Simulation summary

Compound & Case & Theory & Remark & Log10 of the prefactor of the reaction from the adsorbed state in s⁻¹ (250 °C) & Log10 of the rate constant of the reaction from the adsorbed state in s⁻¹ (250 °C) \\
\hline
bare ruthenium(0001) & reaction [C5H14NSi]* + Hf(OtBu)4 → OtBu* + [C5H14NSi]Hf(OtBu)3* (Hf(OtBu)4 = tetrakis(tert-butoxo)hafnium) at a full inhibitor layer of (dimethylamino)trimethylsilane (bound by SiMe3(NMe2) → SiC5H14N* + ½ H2; 1.9 per nm²), 1.57 nm² cell, gas at 10 Pa & transition-state theory on r2SCAN+rVV10 & not checked against measurements; a structure isn't fully relaxed; from a constrained structure, not a true saddle; with estimated vibrations & 11.8 & -12.5 \\